Simulation summary

When a sheet of niobium disulfide is calculated with rev-vdW-DF2, the electron work function is 6.26 eV.